Computed values

- Sr2Bi2O5 (P21/m), Pb on Bi's site, site 2e at 0.62 0.25 0.04: HSE06 (remark: further charges may be stable) trap level Et − Ev (0/-) 1.12 eV, trap depth Ec − Et (0/-) 2.09 eV
- BaSnF₆ (R3̄, No. 148), Ni on the Sn site (NiSn): r2SCAN with HSE06 band edges ZPL for capture of a valence-band hole (initial charge state -1) 4.04 eV, relaxation energy for hole capture in charge state -1 1.69 eV, average phonon energy ⟨ħω⟩ for hole trapping at a defect of charge -1 44 meV, Huang–Rhys factor (lower bound) for hole capture in the -1 charge state 38.7, classical barrier for nonradiative hole capture in charge state -1 0.82 eV, peak photon energy emitted if hole capture by the -1 charge state is radiative 2.35 eV
- MgCd4Se5 (I-4), Cd on Mg's site, in the growth that favours it most: r2SCAN+rVV10 with HSE06 band edges E_f(q = +2, EF = E_VBM) 0.76 eV, E_f(q = 0, EF = E_VBM) -0.01 eV
- Hg₂ZnS₃(110) surface (Cmc2₁, No. 36), outermost layer S, subsurface HgZnS: r2SCAN mean in-plane tensile surface stress 0.0 N/m